Computed values

With hybrid DFT (HSE06), we obtain for rhombohedral sodium lanthanum titanate [R3, #146] a volume of 11.5 Å³ per atom.
Calculations on the (21-31) surface of ThFe5 [P6/mmm] with DFT (r2SCAN) yield a work function of 3.70 eV.